Simulation summary

Crystal & Symmetry & Case & Theory & Remark & Result \\
\hline
fluorite-type AuIn$_2$ & - & - & DFT (r2SCAN) & - & lowest optical phonon frequency at Γ (imaginary shown as negative) 115.9 1/cm; EPC constant λ 0.406; mean free path of electrons at 300 K 15.44 nm \\
Cu2ZnIn2Se5 & Cm & - & MACE-MPA-0+D3(BJ) (machine-learned potential) & - & lowest optical phonon frequency at Γ (imaginary shown as negative) 36.62 1/cm \\
tetragonal SrCdBiF & #129 & -2% [110] uniaxial strain & DFT-PBEsol & - & lowest optical phonon frequency at Γ (imaginary shown as negative) 38.33 1/cm \\
SrMgCuZn & R3m & - & DFT-PBEsol & - & lowest optical phonon frequency at Γ (imaginary shown as negative) 76.85 1/cm; phonon-limited basal-plane resistivity at 300 K 10.39 micro-ohm cm; c-axis electron-phonon resistivity at 300 K 18.35 micro-ohm cm; EPC constant λ 0.313; mean free path of electrons at 300 K 11.13 nm \\
monoclinic BaSr$_4$N$_2$Te$_2$ & #12 & - & hybrid DFT (HSE06) & - & lowest optical phonon frequency at Γ (imaginary shown as negative) 52.38 1/cm \\
trigonal Ca$_2$SF$_2$ & #164 & - & vdW-DF2 & - & lowest optical phonon frequency at Γ (imaginary shown as negative) 148.9 1/cm \\
Pt2AgGa2 & P-3m1 & on the lattice of Pt2ZnGa2 & DFT (r2SCAN) & - & lowest optical phonon frequency at Γ (imaginary shown as negative) 83.34 1/cm \\
cubic SrCa$_3$Pt & #221 & - & PET-OMAD-S (machine-learned potential) & - & lowest optical phonon frequency at Γ (imaginary shown as negative) 41.48 1/cm \\
trigonal In$_2$GaN$_2$As & #156 & - & HSEsol & - & lowest optical phonon frequency at Γ (imaginary shown as negative) 60.17 1/cm \\
CsWBr6 & R-3m & - & DFT (LDA) & - & lowest optical phonon frequency at Γ (imaginary shown as negative) -36.30 1/cm \\
elpasolite Cs$_2$LiYBr$_6$ & - & - & DFT-PBEsol & - & lowest optical phonon frequency at Γ (imaginary shown as negative) 15.78 1/cm \\
LaCuRhGe2 & I-4m2 & - & PET-OMat-S (machine-learned potential) & - & lowest optical phonon frequency at Γ (imaginary shown as negative) 65.86 1/cm \\
RbTaO3 & Pm-3m & - & DFT (r2SCAN) & doubtful: two programs disagree under PBEsol & lowest optical phonon frequency at Γ (imaginary shown as negative) -135.3 1/cm \\
rhombohedral Cd$_2$Sn$_2$ZnSe$_5$ & #160 & - & DFT (r2SCAN) & - & lowest optical phonon frequency at Γ (imaginary shown as negative) -29.78 1/cm \\
orthorhombic Al$_3$P$_2$As & #44 & - & DFT (r2SCAN) & - & lowest optical phonon frequency at Γ (imaginary shown as negative) 119.8 1/cm; mean κ$_{lat}$ (T = 300 K) 51.72 W/m·K; κ$_l$,avg (300 K, no isotope scattering) 51.72 W/m·K \\
orthorhombic SrCaPt$_2$Ga$_4$ & #38 & - & DFT-PBEsol & - & lowest optical phonon frequency at Γ (imaginary shown as negative) 74.90 1/cm; EPC constant λ 0.455; mean free path of electrons at 300 K 6.134 nm \\
Cd2SiO4 & P-3m1 & - & DFT (r2SCAN) & - & lowest optical phonon frequency at Γ (imaginary shown as negative) 27.29 1/cm \\
orthorhombic Cr$_4$N & #65 & under 5 GPa & MACE-MPA-0 (machine-learned potential) & - & lowest optical phonon frequency at Γ (imaginary shown as negative) 75.96 1/cm \\
tetragonal MgAg$_2$SnSe$_4$ & #111 & -1.5% [001] uniaxial strain & DFT (r2SCAN) & - & lowest optical phonon frequency at Γ (imaginary shown as negative) 11.00 1/cm \\
orthorhombic InAlPSb & #17 & - & DFT-PBEsol & - & lowest optical phonon frequency at Γ (imaginary shown as negative) 45.57 1/cm \\
BaIn2 & Imma & +1.5% biaxial strain in the (001) plane & DFT (r2SCAN) & - & lowest optical phonon frequency at Γ (imaginary shown as negative) 58.81 1/cm \\
cubic MgTiZn$_2$ & #225 & - & MACE-MPA-0 (machine-learned potential) & - & lowest optical phonon frequency at Γ (imaginary shown as negative) 116.6 1/cm \\
orthorhombic BaAgInSn$_2$ & #44 & - & DFT-PBEsol & - & lowest optical phonon frequency at Γ (imaginary shown as negative) 38.36 1/cm; EPC constant λ 0.419; mean free path of electrons at 300 K 7.994 nm \\
hexagonal Hf$_2$Sn & #194 & - & HISS & - & lowest optical phonon frequency at Γ (imaginary shown as negative) 69.94 1/cm \\
rhombohedral HgZn$_5$S$_4$Te$_2$ & #146 & shear strain of +4.5% between the [11$\bar{2}$0] and [0001] directions & DFT-PBEsol & - & lowest optical phonon frequency at Γ (imaginary shown as negative) 40.24 1/cm \\
rhombohedral CaMnSi$_2$O$_6$ & #148 & - & LC-ωPBE & - & lowest optical phonon frequency at Γ (imaginary shown as negative) 138.4 1/cm \\
monoclinic Ga$_2$Se$_2$S & #8 & - & r2SCAN+D3(BJ) & - & lowest optical phonon frequency at Γ (imaginary shown as negative) 33.13 1/cm \\
1T-VS$_2$ & #164 & shear strain of +3.38% between the [11$\bar{2}$0] and [0001] directions & rVV10 & - & lowest optical phonon frequency at Γ (imaginary shown as negative) 172.9 1/cm \\
Ni2Ru3 & R-3m & - & DFT-PBEsol & - & lowest optical phonon frequency at Γ (imaginary shown as negative) 81.45 1/cm \\
Pb2Si3C4Ge & I-4m2 & - & hybrid DFT (HSE06) & - & lowest optical phonon frequency at Γ (imaginary shown as negative) 72.24 1/cm \\
Cu3Au-type Pt$_3$In & - & [001] axis strained by +3.6%, remaining dimensions unchanged & DFT-PBEsol & - & lowest optical phonon frequency at Γ (imaginary shown as negative) 87.75 1/cm \\
baddeleyite-type TiO$_2$ & - & +3% biaxial strain in (001), no Poisson relaxation & DFT (r2SCAN) & - & lowest optical phonon frequency at Γ (imaginary shown as negative) 119.7 1/cm \\